According to DFT-HSE06, a (100)-oriented surface of RbIn<sub>3</sub>S<sub>5</sub> [P2/m, monoclinic] (top layer a half-occupied layer of S, then S and InS, from the bulk band edges) has an electron affinity (EA) of 4.53 eV.